Simulation summary

K3Bi(0001) with an AlInAs2(100) [zincblende (110)] overlayer; r²SCAN+rVV10 with HSE06 band edges; valence band offset ΔEv (positive if lower in K3Bi): -1.24 eV; conduction band offset ΔEc (positive if lower in K3Bi): -0.0112 eV
CuInTe2(001) with a BP(100) overlayer, lattice match 2; r²SCAN+rVV10 with HSE06 band edges; valence band offset ΔEv (positive if lower in CuInTe2): -0.0876 eV; conduction band offset ΔEc (positive if lower in CuInTe2): 1.03 eV